Simulation summary

| Crystal | System | Method | Remark | Result |
|---|---|---|---|---|
| bare Mo(110) | reaction [C4H9O3P]H* + MoO2Cl2 → [C4H9O3P]MoOCl2(OH)* at a full inhibitor layer of butylphosphonic acid (bound by BuPO3H2 → PC4H10O3* + ½ H2; 5.9 per nm²), 1.54 nm² cell | r2SCAN+rVV10 | not checked against measurements; a higher saddle may lie on the way | transition-state energy relative to the separated reactants 1.85 eV |
| a-Si₃N₄ with 4.3 NH₂/nm² and 4.3 NH/nm² | reaction Mo(CO)6 → MoC6O6(NH2)* (in which the surface's Si-N bond parts, with what it took from the surface in brackets) at a full inhibitor layer of trichloro(propyl)silane (bound by Si(nPr)Cl3 + H* → SiC3H7Cl2* + HCl; 2.6 per nm²), less one molecule per cell,, 1.16 nm² supercell | r2SCAN+rVV10 | not checked against measurements; from a constrained structure, not a true saddle; its edge-sharing tetrahedra may be unusually reactive; one patch of a glass that a learned potential made; the slab has a lower form | transition-state energy relative to the separated reactants 1.57 eV; activation energy from the adsorbed state 2.09 eV; ΔETS, inhibited minus uninhibited surface, each at its best site 0.57 eV |
| a-Al₂O₃ slab with 7.2 surface OH per nm² | reaction O-H* + HfCl4 → O-HfCl3* + HCl at a full inhibitor layer of (dimethylamino)trimethylsilane (bound by SiMe3(NMe2) + H* → SiC3H9* + C2H7N; 2.7 per nm²), less one molecule per cell,, 1.11 nm² supercell | HSE06-D3(BJ)//r2SCAN+rVV10 | not checked against measurements; one patch of a glass that a learned potential made; the slab has a lower form | transition-state energy relative to the separated reactants -1.03 eV; activation energy from the adsorbed state 0.98 eV; ΔETS, inhibited minus uninhibited surface, each at its best site 0.85 eV; reaction energy from the separated reactants to the adsorbed products -1.06 eV; ΔE_rxn (separated reactants → separated products) -1.10 eV |
| a-SiOₓ (x = 1.75, Si₄₀O₇₀ model) | reaction Si-Si + H2O → Si-OH + H-Si of one molecule with one Si-Si bond, arithmetic mean across 3 typical bonds | r2SCAN+rVV10 | barely checked against measurements; the glass is a bond-switching model; probably about 0.2 eV too low, to judge by coupled cluster on molecules; many such bonds gave no path | barrier height ΔE‡ relative to the infinitely separated molecule and glass 1.65 eV; activation energy Ea from the lowest-energy pre-reaction state at the bond 1.97 eV |